Calculations on O_i in a-In-Zn-O (In:Zn = 2:1) (at a site where it rests at charge 0 as a peroxide ion, with O bonded to In at 2.18 Å, In at 2.28 Å, In at 2.38 Å, In at 2.59 Å, and O bonded to In at 2.23 Å, In at 2.33 Å, In at 2.49 Å) with r2SCAN (remark: a learned potential made the glass; not checked against measurements, and a related check on crystals missed; a single hole may be bound too weakly; one site in one model; a lower form of another sort isn't counted) yield an E_c − ε(0/−) of 0.35 eV, an E_c − ε(−/2−) of 0.77 eV, an ε(0/−) − E_v of 0.47 eV and an ε(−/2−) − E_v of 0.05 eV.